DFT results

Compound; Space group; Case; Method; Remark; Result
Fe5Co4; I4/mmm; -; DFT (r2SCAN); -; first-neighbor distance r(Fe–Co) 2.44 Å
Mn3IrSi; P2_13; 193Ir Mössbauer spectrum; DFT (r2SCAN); -; Ir IS vs. Ir metal 0.74 mm/s
Cu2MnSnTe4; I-42m; 119Sn Mössbauer spectrum; r²SCAN+rVV10; -; "δ(Sn) relative to CaSnO3 or SnO2 2.10 mm/s; ΔE_Q(Sn) 0.04 mm/s; V_zz(Sn) -0.47 ×10²¹ V/m²; EFG asymmetry (Sn) 0.35"
NaAgZnCl4; Imma; -; DFT (r2SCAN); -; "hull distance 14 meV per atom; cohesive energy (E_coh) 2.89 eV/atom; ρ_calc 3.47 g/cm³"
CsEuBi; P4/nmm; -; r²SCAN+rVV10; -; m_e* 0.39 m_e
V4CoRu5; P4/mmm; -; DFT (r2SCAN); metallic, and in good metals electrons carry most of the heat; "ratio of bulk modulus to shear modulus 2.24; longitudinal speed of sound 6.40 km s⁻¹; shear wave velocity 3.38 km s⁻¹; average acoustic velocity 3.78 km s⁻¹; Debye temperature 475 K; amorphous limit of the lattice thermal conductivity 1.3 W/m-K"
Rb4PbNp3O12; Im-3m; -; DFT (r2SCAN); -; "first-neighbor distance r(Np–O) 1.91 Å; first-neighbor distance r(Pb–O) 2.45 Å; first-neighbor distance r(Rb–O) 3.08 Å"
C13H10BrN3O2; P-1; -; r²SCAN+rVV10; -; "V_zz(Br) 73.5 ×10²¹ V/m²; EFG asymmetry (Br) 0.11; magnitude of C_Q(Br) 549 MHz; frequency of the uppermost Br NQR line 275 MHz"
Rh4PdZn5; P4/mmm; -; DFT (r2SCAN); -; "plasma energy ħω_p 6.20 eV; root-mean-square Fermi velocity 7.53 ×10⁵ m/s; electrical resistivity times electron MFP 10.0 ×10⁻¹⁶ Ω m²; lowest plasma frequency ω_p 5.36 eV; plasma frequency along the direction where it is highest 6.58 eV; ρλ along the most favorable axis 8.51 ×10⁻¹⁶ Ω m²"
PdPt15Zn4; P4/mmm; -; DFT (r2SCAN); -; "reflectivity (450 nm) 62 %; reflectivity (550 nm) 66 %; reflectivity (633 nm) 69 %; reflectivity (650 nm) 70 %"
Fe5Rh2Pt; I4/mmm; -; DFT (r2SCAN); -; incompressibility 202 GPa
Rb2Te3; Immm; -; r²SCAN+rVV10; -; heat of formation -0.9 eV/atom
CaZnGa3; I4mm; -; DFT (r2SCAN); -; "V_zz(Ca) 1.13 ×10²¹ V/m²; EFG asymmetry (Ca) 0.00; magnitude of C_Q(Ca) 1.11 MHz; frequency of the uppermost Ca NQR line 0.238 MHz; V_zz(Zn) -3.54 ×10²¹ V/m²; EFG asymmetry (Zn) 0.00"
Ca2FeO3Cl; P4/nmm; -; r²SCAN+U; -; "density of states effective mass for electrons 15 m_e; effective density of states in the conduction band at 300 K 1.4e+21 cm^-3; energy of the next same-spin conduction band above the lowest conduction band 0.00 eV; hole effective mass 1.4 m_e; hole density-of-states effective mass 3.7 m_e; effective density of states at the valence band edge at 300 K 1.8e+20 cm^-3"
MgZrSn; Pnma; -; DFT (r2SCAN); -; "number of electrons in occupied 4d states per Zr atom 3.3; occupied Zr 4d band center relative to the Fermi level -1.76 eV; number of electrons in occupied 5s states per Sn atom 1.5; occupied Sn 5s band center relative to the Fermi level -8.34 eV; number of electrons in occupied 5p states per Sn atom 3.6; occupied Sn 5p band center relative to the Fermi level -3.03 eV"
Y3Cu2Al4; C2/m; -; DFT (r2SCAN); -; ρλ along the worst axis 30.3 ×10⁻¹⁶ Ω m²